DFT results

With r2SCAN-D4//ωB97X-D3(BJ), we obtain for the gas-phase protolysis Ni(CH2CHCH2)Cp + CH3OH → Ni(CH3O)Cp + CH3CHCH2 (remark: the same calculation in ωB97M-V missed its lab check on transition metals' reaction enthalpies) a ΔrH(298 K) of 45.5 kJ/mol.
With ωB97M-V//PBE0-D3(BJ), we obtain for the gas-phase reaction Al(iPr-amd)(C2H5)2 → Al(CH3CH(CH3)NC(CH2)NCH(CH3)CH3)(C2H5) + C2H6 (iPr-amd: N,N'-diisopropylacetamidinate) (remark: not checked against measurements) a ΔrH(298 K) of 138.4 kJ/mol.